NaSn$_{2}$Te$_{3}$ (C2/m, #12), point defect v$_{\mathrm{Te}}^{×}$ by r2SCAN+rVV10 → net magnetic moment of the vacancy supercell relative to the pristine supercell 0.00 μB
HgSnF6 (R-3), neutral F vacancy by r2SCAN+rVV10 → net magnetic moment of the vacancy supercell relative to the pristine supercell 1 μB
CeVN$_{2}$ (Pmmn, #59), point defect Va$_{\mathrm{N}}^{×}$ by DFT-r2SCAN → net magnetic moment of the vacancy supercell relative to the pristine supercell 0.00 μB
Cu$_{2}$PdTe$_{6}$ (P2$_{1}$/c, #14), point defect v$_{\mathrm{Te}}^{×}$ by r2SCAN+rVV10 → net magnetic moment of the vacancy supercell relative to the pristine supercell 0.00 μB
K$_{4}$HfO$_{4}$ (P$\bar{1}$, #2), point defect v$_{\mathrm{O}}^{×}$ by DFT-r2SCAN → net magnetic moment of the vacancy supercell relative to the pristine supercell 0.00 μB
Ca2Ga2GeO7 (P21), neutral O vacancy by r2SCAN+rVV10 → net magnetic moment of the vacancy supercell relative to the pristine supercell 0.00 μB
GaAl4Sb5 (Imm2), neutral Al vacancy by r2SCAN+rVV10 → net magnetic moment of the vacancy supercell relative to the pristine supercell 0.00 μB
AlN, point defect v$_{\mathrm{N}}^{×}$ by r2SCANh → net magnetic moment of the vacancy supercell relative to the pristine supercell 1 μB
Pt2Sn (Pnma), neutral Sn vacancy by DFT-r2SCAN → net magnetic moment of the vacancy supercell relative to the pristine supercell 0.00 μB
Na$_{2}$Cu$_{2}$ThS$_{4}$ (C2/m, #12), point defect v$_{\mathrm{Cu}}^{×}$ by DFT-r2SCAN → net magnetic moment of the vacancy supercell relative to the pristine supercell 0.00 μB
V$_{4}$AlC$_{3}$ MAX phase, point defect Va$_{\mathrm{C}}^{×}$ by DFT-r2SCAN → net magnetic moment of the vacancy supercell relative to the pristine supercell 0.00 μB
Sr3GaN3 (P63/m), neutral N vacancy by DFT-r2SCAN (remark: unsure) → net magnetic moment of the vacancy supercell relative to the pristine supercell 0.00 μB
SrZnNi(PO$_{4}$)$_{2}$ (P$\bar{1}$, #2), point defect v$_{\mathrm{O}}^{×}$ by r2SCAN+U → net magnetic moment of the vacancy supercell relative to the pristine supercell 0.00 μB
BaTeSe$_{2}$ (Pm, #6), point defect v$_{\mathrm{Te}}^{×}$ by r2SCAN+rVV10 → net magnetic moment of the vacancy supercell relative to the pristine supercell 0.00 μB
SnHgTl2Te4 (I-42m), neutral tin-site vacancy (VSn) by r2SCAN+rVV10 → net magnetic moment of the vacancy supercell relative to the pristine supercell 0.00 μB
Bi$_{8}$Rh$_{8}$O$_{27}$ (R3m, #160), point defect v$_{\mathrm{O}}^{×}$ by DFT-r2SCAN → net magnetic moment of the vacancy supercell relative to the pristine supercell 0.00 μB
Bi3AsTe2 (C2/c), neutral Bi vacancy by r2SCAN+rVV10 → net magnetic moment of the vacancy supercell relative to the pristine supercell 0.00 μB
Cs$_{3}$NaAu$_{3}$ (C2/m, #12), point defect v$_{\mathrm{Na}}^{×}$ by DFT-r2SCAN → net magnetic moment of the vacancy supercell relative to the pristine supercell 0.00 μB
SrWN$_{3}$ (C2/m, #12), point defect v$_{\mathrm{N}}^{×}$ by DFT-r2SCAN → net magnetic moment of the vacancy supercell relative to the pristine supercell 1 μB
Ruddlesden-Popper Ba$_{2}$SnO$_{4}$, point defect v$_{\mathrm{O}}^{×}$ by DFT-r2SCAN → net magnetic moment of the vacancy supercell relative to the pristine supercell 0.00 μB
Ni3Ti-type ZrPd$_{3}$, point defect v$_{\mathrm{Pd}}^{×}$ by DFT-r2SCAN → net magnetic moment of the vacancy supercell relative to the pristine supercell 0.00 μB
SrP3 (C2/m), neutral Sr vacancy by DFT-r2SCAN → net magnetic moment of the vacancy supercell relative to the pristine supercell 0.00 μB
Ti$_{8}$CN$_{7}$ (Fm$\bar{3}$m, #225), point defect v$_{\mathrm{N}}^{×}$ by DFT-r2SCAN → net magnetic moment of the vacancy supercell relative to the pristine supercell 0.00 μB
Ba$_{3}$Nb$_{4}$O$_{12}$ (Im$\bar{3}$m, #229), point defect v$_{\mathrm{O}}^{×}$ by DFT-r2SCAN → net magnetic moment of the vacancy supercell relative to the pristine supercell 1.11 μB